Calculated properties

According to MACE-MPA-0 (machine-learned potential), cubic potassium niobate (-0.8% uniaxial strain along [111]) has a ΔE vs. the undeformed cell of 0.579 meV/atom and a σ_uniaxial (tensile > 0) of -1.729 GPa.